## rock-salt TaC in Fm-3m, +3% uniaxial strain along [001], other dimensions held
revPBE results
electronic DOS in a window of about ±0.2 eV centered on the Fermi energy: 0.335 states/eV per atom
⟨vF⟩: 9.082 10⁵ m/s
uniaxial stress (tension positive): 18.20 GPa

## Au
PBEsol results
electronic DOS in a window of about ±0.2 eV centered on the Fermi energy: 0.284 states/eV per atom
⟨vF⟩: 13.38 10⁵ m/s
G_VRH: 26.10 GPa
Hill Young's modulus EH: 74.58 GPa
elastic stiffness coefficient c11: 193.8 GPa
elastic stiffness coefficient c12: 164.7 GPa
experimental value: shear modulus = 27 GPa (polycrystal, pure, annealed), Young's modulus = 80 GPa (fcc, 293 K), C11 = 192.44 GPa (single crystal, 296.5 K), C12 = 157 GPa (fcc, single crystal, 298 K)

## CoNiSi4 in No. 123, at 6 GPa
r2SCAN results
electronic DOS in a window of about ±0.2 eV centered on the Fermi energy: 0.167 states/eV per atom

## Al2NAs in No. 160, on the lattice of Al2NP
r²SCAN+rVV10 results
electronic DOS in a window of about ±0.2 eV centered on the Fermi energy: 0.132 states/eV per atom

## SnGe in No. 194
PBEsol results
remark: doubtful: it relaxed to a cell whose proportions differ from the given one's by over 8%
electronic DOS in a window of about ±0.2 eV centered on the Fermi energy: 0.526 states/eV per atom
⟨vF⟩: 10.54 10⁵ m/s
G_VRH: 19.68 GPa
Hill Young's modulus EH: 53.45 GPa
energy relative to the P3m1 phase: 69.39 meV/atom
Hill-averaged Poisson ratio: 0.358

## BaSrCd4Sb4 in P2/m
PBE results
electronic DOS in a window of about ±0.2 eV centered on the Fermi energy: 0.036 states/eV per atom
G_VRH: 17.26 GPa
Hill Young's modulus EH: 44.70 GPa

## Sr2TiRuO6 in No. 123
PBEsol results
electronic DOS in a window of about ±0.2 eV centered on the Fermi energy: 0.343 states/eV per atom
largest atomic spin magnetic moment: 0.047 μ_B

## SrPbP in No. 187, at 2 GPa
LDA results
electronic DOS in a window of about ±0.2 eV centered on the Fermi energy: 0.357 states/eV per atom
⟨vF⟩: 6.359 10⁵ m/s